crystal  space group  case  method  result
CdHgTe2  Pm  -  r²SCAN+SOC  calculated ε(lowest unoccupied) − ε(highest occupied) 0.015 eV
Pt  Fm-3m  (311) surface, 9.5 Å film  DFT (PBEsol)  electronic DOS in a window of about ±0.2 eV centered on the Fermi energy 1.798 states/eV per atom
MgCoCrS4  Imma  Al atom occupying a Cr lattice site, 1-in-4 replacement  DFT (PBEsol)  ΔE_sub -1.18 eV
Cu3ZnTe4  P-43m  neutral O interstitial, 32-atom simulation cell  HSE06 hybrid DFT  electronic DOS in a window of about ±0.4 eV centered on the Fermi energy 0.428 states/eV per atom